We ran DFT-PBEsol on trigonal Sn₃SeTe₂ [P3̄m1] and found that its frequency of the lowest Γ-point optical mode (negative values denote imaginary frequencies) is 28.76 1/cm.
When rhombohedral In₄BNP₄ [R3m] is calculated with MACE-MPA-0 (machine-learned potential), the frequency of the lowest Γ-point optical mode (negative values denote imaginary frequencies) is 35.66 1/cm.